Simulation summary

PdCs$_{2}$Po$_{2}$ (#71)
functional: r²SCAN+rVV10
ΔE(VB1–VB2): 0.09 eV

C15H14N4O6 (P-1)
functional: r²SCAN+rVV10
ΔE(VB1–VB2): 0.09 eV

InCdTl$_{2}$Cl$_{5}$ (#71)
functional: r²SCAN+rVV10
ΔE(VB1–VB2): 0.38 eV

C$_{12}$H$_{12}$N$_{2}$Te$_{2}$ (#2)
functional: r²SCAN+rVV10
ΔE(VB1–VB2): 1.29 eV

Ca2SiSe4 (Ama2)
functional: r²SCAN+rVV10
ΔE(VB1–VB2): 0.10 eV

Cs3Bi2F9 (P321)
functional: r2SCAN
ΔE(VB1–VB2): 1.48 eV

BiNa$_{2}$AtO$_{6}$ (#14)
functional: r2SCAN
ΔE(VB1–VB2): 0.00 eV

NaSbS$_{2}$O$_{8}$ (#12)
functional: r2SCAN
ΔE(VB1–VB2): 1.03 eV

C$_{10}$H$_{6}$N$_{6}$O$_{3}$ (#2)
functional: r²SCAN+rVV10
ΔE(VB1–VB2): 0.02 eV

Sb$_{3}$O$_{4}$F (#13)
functional: r2SCAN
ΔE(VB1–VB2): 0.61 eV

Ga$_{2}$BaSi$_{2}$O$_{8}$ (#14)
functional: r2SCAN
ΔE(VB1–VB2): 0.00 eV

CeTe$_{2}$O$_{6}$ (#14)
functional: r2SCAN
ΔE(VB1–VB2): 0.00 eV

glaserite-type Tl2MoO4 (P-3m1)
functional: r2SCAN
ΔE(VB1–VB2): 0.44 eV

ordered Cs$_{0.5}$K$_{0.5}$BiO$_{2}$ (#5)
functional: r2SCAN
ΔE(VB1–VB2): 0.61 eV

GeS$_{2}$O$_{8}$ (#146)
functional: r2SCAN
ΔE(VB1–VB2): 0.00 eV

CdCl$_{2}$·2H$_{2}$O (#12)
functional: r²SCAN+rVV10
ΔE(VB1–VB2): 0.45 eV

Na2BaPtH8 (P-3m1)
functional: r2SCAN
ΔE(VB1–VB2): 2.15 eV

C18H16 (P21/c)
functional: r²SCAN+rVV10
ΔE(VB1–VB2): 0.00 eV

B$_{8}$O (#12)
functional: r2SCAN
ΔE(VB1–VB2): 0.00 eV

ordered BaTe$_{0.5}$S$_{0.5}$ (#160)
functional: r²SCAN+rVV10
ΔE(VB1–VB2): 0.00 eV

YLi$_{2}$KCl$_{6}$ (#146)
functional: r²SCAN+rVV10
ΔE(VB1–VB2): 0.00 eV

CaPtP$_{2}$O$_{8}$ (#147)
functional: r2SCAN
ΔE(VB1–VB2): 0.11 eV

PtP2O6F2 (P-3)
functional: r²SCAN+rVV10
ΔE(VB1–VB2): 0.15 eV

SrRb$_{2}$CsCl$_{5}$ (#71)
functional: r²SCAN+rVV10
ΔE(VB1–VB2): 0.00 eV

Cu2TiSe3 (C2/m)
functional: r2SCAN
ΔE(VB1–VB2): 0.02 eV

ordered Hg$_{0.25}$Cd$_{0.75}$Te (#115)
functional: r²SCAN+rVV10
ΔE(VB1–VB2): 0.00 eV

Ca3PbCl8 (R-3m)
functional: r²SCAN+rVV10
ΔE(VB1–VB2): 0.68 eV

SrSi2O5 (Cmce)
functional: r2SCAN
ΔE(VB1–VB2): 0.00 eV

MoSBr (#216)
functional: r2SCAN
ΔE(VB1–VB2): 0.00 eV

NpK$_{5}$O$_{6}$ (#12)
functional: r2SCAN
ΔE(VB1–VB2): 0.01 eV

monoclinic CsK2BP2 (#15)
functional: r²SCAN+rVV10
ΔE(VB1–VB2): 0.11 eV

L-cysteine form I (C$_{3}$H$_{7}$NO$_{2}$S)
functional: r²SCAN+rVV10
ΔE(VB1–VB2): 0.00 eV